hexagonal CaCu₂Ga (No. 194), element: Ga; r²SCAN, harmonic; single-axis r.m.s. atomic displacement √⟨u²⟩ of Ga at T = 298 K (r2SCAN meta-GGA): 0.108 angstrom